First-principles data

compound & space group & system & method & formation energy [eV per atom] \\
\hline
Be6C16N3 & Cmmm & spin-unpolarized & r²SCAN & -0.02 \\